lithium thioindate in #166
functional: TM
formation energy: -1.03 eV per atom

WTiSiGe in #25
functional: HSE
remark: doubtful: it includes the strain energy of another functional's geometry
formation energy: -0.21 eV per atom

Cs2HgBr in #63
functional: LDA
remark: doubtful: it includes the strain energy of another functional's geometry
formation energy: -1.09 eV per atom

Ni2GaSb in #187
functional: r²SCAN
formation energy: -0.25 eV per atom

Hf2Nb2Zn in #139
functional: GGA-PBEsol
formation energy: -0.11 eV per atom

AgFe2IO6 in #146
functional: HSE
formation energy: -0.88 eV per atom

ordered ZrSi0.5Ge0.5O4 in #119
functional: LAK
remark: doubtful: it includes the strain energy of another functional's geometry
formation energy: -3.16 eV per atom

BaCaAuSb in #216
functional: GGA-PBEsol
formation energy: -0.87 eV per atom

Ba2MnO2Cl2 in #139
functional: r²SCAN
remark: not the ground state; doubtful: it includes the strain energy of another functional's geometry
formation energy: -2.65 eV per atom

LiLaNCl in #160
functional: HSE
remark: doubtful: it includes the strain energy of another functional's geometry
formation energy: -1.61 eV per atom

K2TiNbO6 in #225
functional: r²SCAN
formation energy: -2.66 eV per atom

GaNbF6 in Fm-3m
functional: SevenNet-0 (machine-learned potential)
formation energy: -2.65 eV per atom

ordered In0.75Al0.25P in #160
functional: GGA-PBEsol
formation energy: -0.28 eV per atom

Sc3Au2Cu in #123
functional: LDA
formation energy: -0.65 eV per atom

BiInO2S in P4mm
functional: r²SCAN
formation energy: -1.29 eV per atom

MgScZn2 in #225
functional: rSCAN
formation energy: -0.34 eV per atom

In2AlGaB2As6 in P1
functional: optB88-vdW
remark: doubtful: it includes the strain energy of another functional's geometry
formation energy: -0.07 eV per atom

AuCu3In2 in #38
functional: r²SCAN+SOC
formation energy: -0.03 eV per atom

ZrAgIn in F-43m
functional: GAM
formation energy: 0.44 eV per atom

Al2N in R-3m
functional: LDA
remark: doubtful: it includes the strain energy of another functional's geometry
formation energy: -0.80 eV per atom

BeZnGe2P2As2 in #1
functional: LDA
formation energy: -0.19 eV per atom

Ti3Ru4Ta in #47
functional: vdW-DF3-opt1
remark: doubtful: it includes the strain energy of another functional's geometry
formation energy: -0.66 eV per atom

BaGaTaO5 in #15
functional: r²SCAN+D3(BJ)
remark: doubtful: it includes the strain energy of another functional's geometry
formation energy: -2.93 eV per atom

Hg4S2SeTe in R3m
functional: vdW-DF3-opt2
formation energy: -0.12 eV per atom

Pb2SnSSe2 in #44
functional: r²SCAN+SOC
remark: doubtful: it includes the strain energy of another functional's geometry
formation energy: -0.51 eV per atom

Rb2InBiBr4Cl2 in #1
functional: GGA-PBEsol
formation energy: -1.32 eV per atom

Mo2CuC in #194
functional: GGA-PBEsol
formation energy: 0.10 eV per atom

MgSnAs2 in #33
functional: GGA-PBEsol
formation energy: -0.27 eV per atom

Rb2N3I in #127
functional: GGA-PBEsol
formation energy: -0.71 eV per atom

Sc6In4AlGa in #139
functional: PET-MAD-S 1.6 (machine-learned potential)
formation energy: -0.54 eV per atom

Ba2Au3Ga in #25
functional: r²SCAN+rVV10
remark: doubtful: it includes the strain energy of another functional's geometry
formation energy: -0.74 eV per atom

AuZn in #141
functional: PET-OMAD-S (machine-learned potential)
formation energy: -0.23 eV per atom
observed: AuZn (Pm-3m): formation enthalpy = -46.1 kJ/mol (298 K)